We ran r2SCAN on orthorhombic Rh3Pt3Sn2 (No. 47) and found that its ε′(633 nm) is -1.6 and its imaginary part of the dielectric constant at a wavelength of 633 nm is 40.
When monoclinic Y6BiSb2As3 (No. 12) is calculated with r2SCAN+rVV10, the ε′(633 nm) is 7.6 and the imaginary part of the dielectric constant at a wavelength of 633 nm is 11.
We ran r2SCAN on tetragonal Hf2Zr6Pd3Ag (No. 123) and found that its ε′(633 nm) is -4.2 and its imaginary part of the dielectric constant at a wavelength of 633 nm is 30.
We ran r2SCAN on tetragonal Sc4CoAu3 (No. 123) and found that its ε′(633 nm) is -0.80 and its imaginary part of the dielectric constant at a wavelength of 633 nm is 9.1.
When CaNi3PdB (P6/mmm) is calculated with r2SCAN, the ε′(633 nm) is -3.6 and the imaginary part of the dielectric constant at a wavelength of 633 nm is 21.
When orthorhombic ZrNiP2 (No. 62) is calculated with r2SCAN, the ε′(633 nm) is 3.9 and the imaginary part of the dielectric constant at a wavelength of 633 nm is 19.
When trigonal WAlSi (No. 153) is calculated with r2SCAN, the ε′(633 nm) is 16 and the imaginary part of the dielectric constant at a wavelength of 633 nm is 14.
We ran r2SCAN+rVV10 on rhombohedral AuBi2Se (No. 166) and found that its ε′(633 nm) is -15 and its imaginary part of the dielectric constant at a wavelength of 633 nm is 31.
When tetragonal YIn2Bi (No. 123) is calculated with r2SCAN+rVV10, the ε′(633 nm) is -15 and the imaginary part of the dielectric constant at a wavelength of 633 nm is 22.
When SrPd4Ga8 (I4/mmm) is calculated with r2SCAN, the ε′(633 nm) is -4.2 and the imaginary part of the dielectric constant at a wavelength of 633 nm is 25.
We ran r2SCAN on cubic La2MgIn (No. 225) and found that its ε′(633 nm) is -2.0 and its imaginary part of the dielectric constant at a wavelength of 633 nm is 22.
We ran r2SCAN on tetragonal GdScGe (No. 139) and found that its ε′(633 nm) is 6.3 and its imaginary part of the dielectric constant at a wavelength of 633 nm is 21.